Simulation summary

[r2SCAN+rVV10] Ibam V6Si5 (110) deposited on P2_1/c MoO2 (10-1): work of separation W_sep = 2.64 J/m², minimum interfacial distance = 1.84 angstrom, V_CPD = 0.19 eV
[r2SCAN+rVV10] Cr (110)/1L-BiOI: unrelaxed separation energy per unit area = 0.854 J/m², interfacial separation d_int = 2.477 angstrom, contact work function = 5.002 eV, vacuum level change (sheet-covered minus bare surface) = -0.826 eV